First-principles data

At the HSE06 on r²SCAN geometries (VASP) level, Ge-site P at the (111) ESF in germanium (space group Fd$\bar{3}$m) (charge 0, with its carrier, as in a heavily doped crystal, relative to its site in the bulk) (remark: not checked against measurements; the cell has little or no gap) shows a segregation energy in a cubic-stacked layer 1.2 Å from the fault centre of -0.011 eV, a site energy at 2.0 Å from the fault center (hexagonal stacking) of -0.014 eV and a segregation energy in a cubic-stacked layer 5.3 Å from the fault centre of -0.030 eV. According to r²SCAN (VASP), P on C's site at the stacking fault (4,1) on (0001) in SiC (space group P63mc) (4H polytype, Zhdanov numbers counted towards the Si face, charge +1, relative to its cubic site in the bulk on the polar fault's lower-energy side) (remark: not checked against measurements; uncertain by about 0.005 eV from the potential step across the fault) has a relative defect energy ΔE at a cubic (k) site 0.3 Å from the fault mid-plane towards the anion-polar face of 0.098 eV, an E$_{seg}$ (cubic stacking, 2.2 Å from the fault midplane toward the cation face) of 0.157 eV, a relative defect energy ΔE at a cubic (k) site 2.8 Å from the fault mid-plane towards the anion-polar face of 0.005 eV, a site energy at 4.7 Å from the fault center toward the cation face (hexagonal stacking) of 0.137 eV and a relative energy of the site in a hexagonally stacked layer 10.4 Å from the fault centre towards the anion-terminated face of 0.010 eV. At the r²SCAN (VASP) level, Cu interstitial at the (111) CTB in silicon (space group Fd$\bar{3}$m) (charge +1, relative to its lowest site in the bulk) (remark: not checked against measurements) shows an E$_{seg}$ (0.0 Å from the fault midplane, coordinated by 6 Si, lowest of 2 distinct values) of 0.031 eV, a higher of 2 distinct segregation energies at 0.0 Å from the fault centre with 6 silicon neighbours of 0.036 eV, an E$_{site}$ at d = 0.1 Å from the fault center (next to 6 Si) of 0.227 eV, an E$_{site}$ at d = 1.4 Å from the fault center (next to 6 Si) of 0.010 eV, an E$_{site}$ at d = 2.8 Å from the fault center (next to 4 Si) of -0.026 eV and an E$_{site}$ at d = 3.1 Å from the fault center (next to 6 Si) of 0.048 eV. At the PBEsol on rescaled r²SCAN geometries (VASP) level, Al_Ga at the (110) APB in gallium arsenide (space group F$\bar{4}$3m) (after sliding sideways from the ideal structure, charge 0, relative to its site in the bulk) (remark: not checked against measurements) shows an E$_{site}$ at d = 0.9 Å from the fault center (neighbors: 1 Ga, 3 As) of 0.235 eV, an E$_{site}$ at d = 3.0 Å from the fault center (next to 4 As) of 0.010 eV and an E$_{site}$ at d = 5.0 Å from the fault center (next to 4 As) of 0.003 eV.